Computed values

## magnesium sesquicarbide in Pnnm
Boltzmann equation in r²SCAN results
Wigner coherence term as a fraction of the total lattice thermal conductivity at room temperature (r2SCAN, Boltzmann transport): 0.73 %
r2SCAN Boltzmann-transport lattice thermal conductivity anisotropy (highest/lowest direction) at room temperature: 1.40
minimum principal component of κph(300 K) from the BTE at the r²SCAN level: 23.76 W/mK
average phonon linewidth-to-frequency ratio at room temperature from the Boltzmann transport equation with r2SCAN: 0.78 %
average κL (r2SCAN, 300 K): 29.2 W/mK

## BeCdSn2Sb4 in I-42m
Boltzmann equation in r²SCAN+rVV10 results
Wigner coherence term as a fraction of the total lattice thermal conductivity at room temperature (r2SCAN, Boltzmann transport): 0.52 %
average phonon linewidth-to-frequency ratio at room temperature from the Boltzmann transport equation with r2SCAN: 0.89 %